Computed values

* Ga4 Ir1 Ni3 [I4/mmm]: r2SCAN bare Drude plasma energy 4.40 eV, minimum Drude plasma frequency over polarization directions 3.76 eV, lowest bulk plasmon energy 19.12 eV, −ε_1/ε_2 at 633 nm 0.05, solar absorptivity of the opaque material 41 %, luminous transmittance T_lum for a 10 nm thin film 33 %
* GdCuPb [P63mc]: r2SCAN shear elastic modulus 48.6 GPa, E-modulus 120 GPa, Poisson's ratio 0.23, density 10.4 g/cc, hydrostatic bulk modulus 74.0 GPa, universal elastic anisotropy index 0.19
* Cu2 Se2 Tl1 [I4/mmm]: r2SCAN interband ε_2 at 0.5 eV 32, interband ε_2 at 0.75 eV 10, interband ε_2 at 1 eV 2.6, interband ε_2 at 1.25 eV 0.78, interband ε_2 at 1.5 eV 0.40, interband ε_2 at 2 eV 3.8
* clinopyroxene zinc metasilicate [C2/c]: r²SCAN shifted to the HSE06 gap refractive index in the long-wavelength limit 1.69, optical permittivity ε_opt 2.86, refractive index at 589 nm 1.71, double refraction at long wavelengths 0.040, 589 nm birefringence 0.042, V-number 67; vs experiment: ZnSiO3 (amorphous): refractive index 1.65 (at 589 nm)